According to r2SCAN meta-GGA, Hf2Mn (I4/mmm) (on the lattice of Ta2Mn) has a density of states within about 0.2 eV of the Fermi level of 0.999 states/eV per atom and a mean Fermi velocity of 3.336 10⁵ m/s. According to r2SCAN meta-GGA, Mo2 Ni1 Ru1 (Pmm2, orthorhombic) has a formation energy of 0.06 eV/atom. According to r²SCAN+SOC, Ag2 Cu3 Ni1 (P3̄m1, trigonal) has a volume of 13.3 Å³/atom. At the r2SCAN meta-GGA level, B1 Cu1 S2 (I4̄2d, tetragonal) ((100) plane strained biaxially by +2.25%) shows a static dielectric constant of 9.3.